{"compound": "clean Ge(100)-p(2×2) surface with asymmetric dimers", "system": "surface Ge atom (bonded to 3 Ge, and to C and Al of the adsorbate; 0.4 Å below the adsorbate-free surface's top heavy atom) beside intact adsorbed AlMe3, surface coverage 0.78 nm⁻²", "method": "HSE06 ΔSCF on r2SCAN+rVV10 geometries", "remark": "its lab check passed, but had no case like this; a 3p hole stands in for the 3d one; at best metastable, as a reacted form is lower", "Ge 3d5/2 BE (vs. E_vac of the adsorbate-free surface, one-point calibration to experiment) [eV]": 34.34, "ΔE_B(Ge 3d5/2) relative to the substrate line [eV]": 0.51}